Crystal & Case & Theory & Remark & Activation energy for reaction out of the adsorbed state from the Arrhenius equation at 250 °C [eV] & log10(k/s⁻¹) from the adsorbed state at 250 °C & log10 k$_{r}$ (reverse reaction, k$_{r}$ in s⁻¹) at 250 °C & log10 of the reaction probability per impingement at T = 250 °C \\
\hline
methylated amorphous SiO$_{2}$ with 2.8 Si-CH$_{3}$/nm² and 1.4 OH/nm² (model of SiOCH) & reaction O-H* + HfCp2Cl2 → O-Hf(C5H5)2Cl* + HCl (HfCp2Cl2 = dichlorobis(cyclopentadienyl)hafnium), A = 1.45 nm², P = 10 Pa & transition-state theory on rev-vdW-DF2//r²SCAN+rVV10 & this method missed its lab check on sticking probabilities; one patch of a glass that a learned potential made; the slab may have a lower form & 0.60 & 6.0 & 8.1 & -5.5 \\